DFT results

| formula | symmetry | system | theory | B0 [GPa] |
|---|---|---|---|---|
| VCuB | Pnma | no spin | r2SCAN meta-GGA | 243 |
| LuHf₂B₆ | P6/mmm, hexagonal | - | r2SCAN meta-GGA | 230 |
| SrAg₂Ta₂O₇ | I4/mmm, tetragonal | - | r2SCAN+rVV10 | 167 |
| K₃Zn₂GaSb₃ | P31m, trigonal | - | r2SCAN+rVV10 | 28 |